ZnSnO3 (space group R3m), +2.4% biaxial strain in the (0001) plane; rev-vdW-DF2; lowest zone-center optical phonon frequency (negative if imaginary): 116.4 cm-1
HfTa3Si2Ge2 (space group Pm); GGA-PBEsol; cell volume per atom: 16.3 Å³/atom